DFT results

alpha-O8S2Zr by r²SCAN -> κph,a (300 K, r2SCAN BTE) 1.26 W/(m·K), r2SCAN lattice thermal conductivity κL in the b direction at 300 K from the phonon Boltzmann equation 1.49 W/(m·K), κL along c at 300 K (r2SCAN-BTE) 1.21 W/(m·K), phonon mean-free-path at a normalised accumulated thermal conductivity of 0.5 at 300 K (Peierls–Boltzmann equation, r²SCAN) 2.4 nm, average LTC at 300 K excluding isotope scattering, from r2SCAN Boltzmann transport calculations 1.33 W/(m·K), proportion of heat-carrying phonon scattering due to four-phonon interactions in an r2SCAN BTE calculation at 300 K 28.5 %
Bi2O6W (C2/m) by r2SCAN+rVV10 -> magnetic moment 0.00 μB/atom